Calculated properties

According to SCAN, B8 AlAs (11-20) (9.4 Å thick film) has a WF of 5.22 eV.
According to DFT-r2SCAN, L12 Ni3Pt (111) (Pm-3m) (8.4 Å thick film) has a WF of 4.83 eV.